First-principles data

amorphous InGaZnO4 (a-InGaZnO4), O atom (bonded to 3 Zn; to 4 Zn without the defect; 1.76 Å from the defect) at interstitial H (charge -1; as a hydroxyl; nearest metals Zn at 2.4 Å, Zn at 2.4 Å, Zn at 2.4 Å, Zn at 2.9 Å and Zn at 3.0 Å) by DFT (r2SCAN) (remark: not checked against measurements; a learned potential made the glass; metals trap two of the electrons, and in HSE06 such forms are almost never as stable as charge +1; includes a lasting rearrangement of the glass; without the cell's charged background, about 0.2 eV higher per unit of positive charge; with the core hole its sign may differ) -> initial-state oxygen 1s core-electron binding energy minus its mean value in the film without defects -0.61 eV, change in the atom's initial-state O 1s binding energy on introducing the defect -0.61 eV
cubic Al (No. 225), compressive loading in the [110] direction, uniaxial stress state by DFT (r2SCAN) (remark: past the peak, where the crystal may have given way; past the first instability in r2SCAN) -> dilatation ΔV/V_0 at an applied compressive strain of 25.5% -2.4 %
gaseous GeH(OMe)⁻, doublet, anion of: hydrido(methoxo)germanium by ωB97X-D3(BJ) -> Ge–H interatomic distance (central atom to ligand) 1.632 Å, distance between Ge and O 1.886 Å, H–Ge–O interatomic angle 95 degrees
hexagonal Ru (No. 194), self-supporting film (orientation (10-10), thickness 0.47 nm), atomic layers: 4, termination: Ru (both surfaces), as-cut outer layer spacing: 0.78 Å by PBEsol on rescaled r2SCAN geometries -> density of states at the Fermi level 1.37 states/(eV atom)
the reaction Ti(Cp)* → Ti(cyclo[CCHCHCHCH])* + H* on Si-terminated C54-TiSi2(111) by rev-vdW-DF2 (remark: the barrier may be too low, as DFT didn't follow the whole path) -> breaking C-H bond distance at the TS 1.91 Å, transition-state imaginary-mode wavenumber with immobile slab atoms, sign dropped 159 1/cm, net adsorbate charge at the transition state from Bader analysis -0.12 e, zero-point vibrational energy correction to the forward reaction barrier -0.18 eV
O-site F dopant in amorphous InGaZnO (In/Ga/Zn = 3/1/1), O site, originally CN = 3 with r(O–Ga) = 1.85, 1.95 Å and r(O–In) = 2.16 Å, E_C − E_F = 0, w.r.t. ½F2 and ½O2 by DD-PBE0 (remark: a learned potential made the glass; not checked against measurements; one site in one model) -> E_f (q = +1) -1.74 eV, E_f (q = -1) 0.72 eV
the bcc Mo(110) / L12 Ni3Si(111) junction, listed from the bottom up, matched at 12:4 surface cells, strained by up to 2.5%, each crystal's close-packed rows turned from the last one's by 7° by DFT (r2SCAN) (remark: an idealized interface) -> interlayer separation at the Mo/Ni3Si interface, Mo underneath 2.21 Å, shortest Mo-Si distance between the lower Mo and the upper Ni3Si 2.57 Å, shortest Mo-Ni distance between the lower Mo and the upper Ni3Si 2.52 Å
gas-phase dissociative electron attachment e⁻ + InCpMe → InMe + Cp⁻ by PBE0-D3(BJ)//ωB97X-D3(BJ) (remark: not checked against measurements) -> thermochemical threshold at 0 K -0.53 eV